Simulation summary

At the HSE06 level, BaIr2GaSn in P4/nmm shows a density of states within about 0.4 eV of the Fermi level of 0.360 states/eV per atom.
According to TASK, Ti2Co3Ni4Al5 in P4mm has a density of states within about 0.4 eV of the Fermi level of 0.588 states/eV per atom.
According to r2SCAN, a Ge atom occupying a Sn lattice site (Ge_{Sn}) in TiV₅Sn₂ in P4̄m2 (1 in 8) has a density of states within about 0.4 eV of the Fermi level of 1.273 states/eV per atom.
According to N12, CrCo₂Ge in Cmmm has a density of states within about 0.4 eV of the Fermi level of 0.792 states/eV per atom, a spin polarisation near the Fermi level of 71.69 % and a largest spin moment on one atom of 2.104 μB.
According to HSE06, Ga substituting for Al (site 3 of 4) in NbMoCoAl9 in P312 (1 in 27) has a density of states within about 0.4 eV of the Fermi level of 0.394 states/eV per atom.
According to PBEsol, Pd₉AgBi₂ in P4/mmm has a density of states within about 0.4 eV of the Fermi level of 0.649 states/eV per atom.
According to PBEsol, Zr₅AgSn₃ in P6₃/mcm has a density of states within about 0.4 eV of the Fermi level of 0.728 states/eV per atom.
At the r2SCAN level, Nb₂TiVO₈ in Cmmm shows a density of states within about 0.4 eV of the Fermi level of 0.348 states/eV per atom, a spin polarisation near the Fermi level of 63.62 % and a largest spin moment on one atom of 1.834 μB.